{"compound": "CdHgZn₂Te₄", "space_group": "Pm", "method": "SevenNet-l3i5+D3(BJ) (machine-learned potential)", "VRH shear modulus G [GPa]": 14.06, "E_VRH [GPa]": 38.05, "Poisson's ratio from the Hill-averaged bulk and shear moduli": 0.353, "longitudinal sound speed in the polycrystalline material [km/s]": 3.134, "polycrystalline transverse sound velocity [km/s]": 1.493, "elastic Debye temperature θD [K]": 158.5}
{"compound": "BePbSn₂As₄", "space_group": "I4̄", "method": "PET-MAD-S 1.6 (machine-learned potential)", "VRH shear modulus G [GPa]": 3.85, "E_VRH [GPa]": 11.24, "elastic stiffness c11 [GPa]": 60.34, "elastic stiffness c12 [GPa]": 42.09, "elastic stiffness c13 [GPa]": 41.55, "elastic stiffness c33 [GPa]": 64.06}
{"compound": "V₃MoC₄", "space_group": "I4/mmm", "method": "MACE-MPA-0 (machine-learned potential)", "VRH shear modulus G [GPa]": 180.7, "E_VRH [GPa]": 462.0, "Γ-point frequency of the computational cell's topmost phonon branch [cm⁻¹]": 631.7, "configurational energy (P4/mmm ordering taken as zero) [meV atom⁻¹]": -1.770, "Poisson's ratio from the Hill-averaged bulk and shear moduli": 0.278, "longitudinal sound speed in the polycrystalline material [km/s]": 9.454}
{"compound": "Cd₂GeO₄", "space_group": "I4/mmm", "method": "MACE-MPA-0 (machine-learned potential)", "VRH shear modulus G [GPa]": 55.86, "E_VRH [GPa]": 148.6, "elastic stiffness c11 [GPa]": 192.7, "elastic stiffness c12 [GPa]": 90.72, "elastic stiffness c13 [GPa]": 130.7, "elastic stiffness c33 [GPa]": 259.9}
{"compound": "ZrGeO₄", "space_group": "Cmmm", "method": "SevenNet-0+D3(BJ) (machine-learned potential)", "VRH shear modulus G [GPa]": 98.04, "E_VRH [GPa]": 253.6, "Poisson's ratio from the Hill-averaged bulk and shear moduli": 0.294, "longitudinal sound speed in the polycrystalline material [km/s]": 7.761, "polycrystalline transverse sound velocity [km/s]": 4.196, "elastic Debye temperature θD [K]": 620.8}
{"compound": "TiNiC₂", "space_group": "P4/nmm", "method": "PET-OMat-S (machine-learned potential)", "VRH shear modulus G [GPa]": 71.23, "E_VRH [GPa]": 191.3, "elastic stiffness c11 [GPa]": 283.9, "elastic stiffness c12 [GPa]": 198.8, "elastic stiffness c13 [GPa]": 113.8, "elastic stiffness c33 [GPa]": 407.0}
{"compound": "C12H14N4O6Cd", "space_group": "P-1", "method": "rVV10", "VRH shear modulus G [GPa]": 7.17, "E_VRH [GPa]": 18.79, "Poisson's ratio from the Hill-averaged bulk and shear moduli": 0.311}
{"compound": "VTe2", "space_group": "P-3m1", "method": "DFT-LDA", "remark": "doubtful: the cell is unstable against strain in DFT", "VRH shear modulus G [GPa]": 25.77, "E_VRH [GPa]": 63.46, "elastic stiffness c11 [GPa]": 100.9, "elastic stiffness c12 [GPa]": 16.18, "elastic stiffness c13 [GPa]": 25.22, "elastic stiffness c33 [GPa]": 42.77}
{"compound": "ZnTe", "space_group": "P6₄22", "expt.": "ZnTe (F-43m): shear modulus = 23.5 GPa, Young's modulus = 61.1 GPa", "method": "vdW-DF2", "VRH shear modulus G [GPa]": 19.27, "E_VRH [GPa]": 48.68, "elastic stiffness c11 [GPa]": 59.15, "elastic stiffness c12 [GPa]": 16.39, "elastic stiffness c13 [GPa]": 22.80, "elastic stiffness c33 [GPa]": 67.72}
{"compound": "LiCd2ScTe4", "space_group": "I-42m", "method": "DFT (PBEsol)", "VRH shear modulus G [GPa]": 8.30, "E_VRH [GPa]": 22.93, "elastic stiffness c11 [GPa]": 40.28, "elastic stiffness c12 [GPa]": 29.04, "elastic stiffness c13 [GPa]": 28.04}
{"compound": "TiNiSn", "space_group": "F4̄3m", "system": "lattice fixed to that of ZrNiSn", "expt.": "unstrained TiNiSn (half-Heusler, F-43m): shear modulus = 67.5 GPa (isotropic polycrystal, printed as c44, RUS), Young's modulus = 171.6 GPa (polycrystal, hot-pressed, RUS)", "method": "BLYP", "VRH shear modulus G [GPa]": 41.26, "E_VRH [GPa]": 102.9, "elastic stiffness c11 [GPa]": 128.7, "elastic stiffness c12 [GPa]": 37.42, "elastic stiffness c44 [GPa]": 38.58}
{"compound": "HfZrAg", "space_group": "Immm", "method": "PET-MAD-S 1.6 (machine-learned potential)", "VRH shear modulus G [GPa]": 46.43, "E_VRH [GPa]": 120.7, "Γ-point frequency of the computational cell's topmost phonon branch [cm⁻¹]": 198.6, "configurational energy (P4/mmm ordering taken as zero) [meV atom⁻¹]": -0.423, "Poisson's ratio from the Hill-averaged bulk and shear moduli": 0.300, "longitudinal sound speed in the polycrystalline material [km/s]": 4.029}
{"compound": "Hf8Co4As3P", "space_group": "Cm", "method": "PET-OMat-S (machine-learned potential)", "VRH shear modulus G [GPa]": 74.70, "E_VRH [GPa]": 192.1, "Poisson's ratio from the Hill-averaged bulk and shear moduli": 0.286, "longitudinal sound speed in the polycrystalline material [km/s]": 4.614, "polycrystalline transverse sound velocity [km/s]": 2.527, "elastic Debye temperature θD [K]": 326.1}
{"compound": "EuC₂", "space_group": "C2/c", "method": "PET-OMat-S (machine-learned potential)", "VRH shear modulus G [GPa]": 29.70, "E_VRH [GPa]": 75.52, "Poisson's ratio from the Hill-averaged bulk and shear moduli": 0.271, "longitudinal sound speed in the polycrystalline material [km/s]": 4.038, "polycrystalline transverse sound velocity [km/s]": 2.262, "elastic Debye temperature θD [K]": 292.8}
{"compound": "Ba₂LuGaAu₂Te₆", "space_group": "C2/m", "method": "PET-OMat-S (machine-learned potential)", "VRH shear modulus G [GPa]": 13.55, "E_VRH [GPa]": 35.77, "Poisson's ratio from the Hill-averaged bulk and shear moduli": 0.320, "longitudinal sound speed in the polycrystalline material [km/s]": 2.630, "polycrystalline transverse sound velocity [km/s]": 1.353, "elastic Debye temperature θD [K]": 143.0}
{"compound": "Ga₅AlP₂As₄", "space_group": "Pmm2", "method": "PET-MAD-S 1.6 (machine-learned potential)", "VRH shear modulus G [GPa]": 42.79, "E_VRH [GPa]": 106.2, "Poisson's ratio from the Hill-averaged bulk and shear moduli": 0.241, "calculated Vickers hardness (empirical relation) [GPa]": 6.462, "longitudinal sound speed in the polycrystalline material [km/s]": 5.194, "polycrystalline transverse sound velocity [km/s]": 3.034}
{"compound": "B₄N₃P", "space_group": "Amm2", "method": "PET-OMAD-S (machine-learned potential)", "VRH shear modulus G [GPa]": 217.0, "E_VRH [GPa]": 515.6, "Poisson's ratio from the Hill-averaged bulk and shear moduli": 0.188, "calculated Vickers hardness (empirical relation) [GPa]": 32.77, "longitudinal sound speed in the polycrystalline material [km/s]": 13.07, "polycrystalline transverse sound velocity [km/s]": 8.100}
{"compound": "BaCrSe₃", "space_group": "Pm3̄m", "system": "lattice fixed to that of BaMoSe₃", "method": "PET-OMat-S (machine-learned potential)", "VRH shear modulus G [GPa]": 8.34, "E_VRH [GPa]": 23.52, "elastic stiffness c11 [GPa]": 54.80, "elastic stiffness c12 [GPa]": 38.32, "elastic stiffness c44 [GPa]": 8.40, "Poisson's ratio from the Hill-averaged bulk and shear moduli": 0.410}
{"compound": "CsRb2Ag3BiSb", "space_group": "R3m", "method": "r2SCAN meta-GGA", "VRH shear modulus G [GPa]": 9.13, "E_VRH [GPa]": 23.49, "elastic stiffness c11 [GPa]": 29.60, "elastic stiffness c12 [GPa]": 11.54, "elastic stiffness c13 [GPa]": 12.78}
{"compound": "Sn₂PbCdSe₄", "space_group": "Cmmm", "method": "N12", "VRH shear modulus G [GPa]": 22.91, "E_VRH [GPa]": 59.96, "Poisson's ratio from the Hill-averaged bulk and shear moduli": 0.308, "longitudinal sound speed in the polycrystalline material [km/s]": 3.457, "polycrystalline transverse sound velocity [km/s]": 1.820, "elastic Debye temperature θD [K]": 204.0}
{"compound": "NbVPd₁₀", "space_group": "C2/m", "method": "PET-OMat-S (machine-learned potential)", "VRH shear modulus G [GPa]": 69.31, "E_VRH [GPa]": 182.7, "Poisson's ratio from the Hill-averaged bulk and shear moduli": 0.318, "longitudinal sound speed in the polycrystalline material [km/s]": 4.870, "polycrystalline transverse sound velocity [km/s]": 2.515, "elastic Debye temperature θD [K]": 338.0}
{"compound": "Sn₅STe₄", "space_group": "R3m", "method": "SevenNet-l3i5 (machine-learned potential)", "VRH shear modulus G [GPa]": 9.87, "E_VRH [GPa]": 26.99, "elastic stiffness c11 [GPa]": 61.96, "elastic stiffness c12 [GPa]": 25.35, "elastic stiffness c13 [GPa]": 26.57, "elastic stiffness c33 [GPa]": 36.26}
{"compound": "Sr₂UZnO₆", "space_group": "Fm3̄m", "method": "DFT (PBEsol)", "VRH shear modulus G [GPa]": 47.42, "E_VRH [GPa]": 126.7, "elastic stiffness c11 [GPa]": 198.7, "elastic stiffness c12 [GPa]": 93.36, "elastic stiffness c44 [GPa]": 44.21}
{"compound": "Ga5PAs2Sb2", "space_group": "I-4m2", "method": "PET-OMAD-S+D3(BJ) (machine-learned potential)", "VRH shear modulus G [GPa]": 34.30, "E_VRH [GPa]": 87.48, "elastic stiffness c11 [GPa]": 118.1, "elastic stiffness c12 [GPa]": 26.62, "elastic stiffness c13 [GPa]": 50.23, "elastic stiffness c33 [GPa]": 93.81}